First-principles data

[DFT-PBEsol] Ba3As2O8 (R-3m), on the lattice of Ba3Ta2O8: calculated lowest direct bandgap = 4.096 eV
[DD-RSH-CAM] LiBaOH (P4/nmm): calculated lowest direct bandgap = 4.258 eV
[HISS] NaCuHgSiS4 (I-4): calculated lowest direct bandgap = 2.581 eV, reciprocal of the direction-averaged inverse hole effective mass = 1.517 m₀
[RS-DDH] BaTiO3 (C2221): calculated lowest direct bandgap = 3.829 eV [experiment: BaTiO3 (P4mm): smallest direct gap 3.05 eV (298 K, optical absorption)]
[MN12-SX] GaAlN2 (Pmmn), -3% biaxial strain in the (100) plane: calculated lowest direct bandgap = 4.158 eV
[r2SCAN+D4] LaSeO3Cl (P21/m): calculated lowest direct bandgap = 5.179 eV
[DFT (LDA)] marcasite-type RuAs2 (Pnnm), +3% uniaxial strain along [001]: calculated lowest direct bandgap = 0.760 eV
[HISS+SOC] Mg4SnSe2Te3 (R3m), +2% biaxial strain in the (0001) plane, other dimensions held: calculated lowest direct bandgap = 1.628 eV, strain energy Es = 7.693 meV/atom, direction-averaged in-plane stress σip (positive for tension) = 2.362 GPa
[M06-SX] Zn4Sb2IBr (I-4): calculated lowest direct bandgap = 2.029 eV
[PBEsol+D3] Mg2Cd2SeTe3 (Fmm2): calculated lowest direct bandgap = 1.248 eV
[DFT (r2SCAN)] CaO, +2% biaxial strain in the (110) plane, other dimensions held: calculated lowest direct bandgap = 4.532 eV [experiment: unstrained CaO (NaCl type, Fm-3m): smallest direct gap 6.88 eV (single crystal, 2 K, direct gap at X point)]
[hybrid DFT (HSE06)] NaBaOH (P4/nmm): calculated lowest direct bandgap = 3.227 eV
[DFT (r2SCAN)] GaAlAs2 (P21/m): calculated lowest direct bandgap = 0.623 eV
[LDA (VWN)] Cs2SrF4 (I4/mmm): calculated lowest direct bandgap = 5.425 eV
[DFT-PBEsol] ScGa4AlSb6 (P3m1): calculated lowest direct bandgap = 0.387 eV
[r2SCANh] W3MoSe2Te6 (P3m1), -1.2% uniaxial strain along [1-100]: calculated lowest direct bandgap = 0.692 eV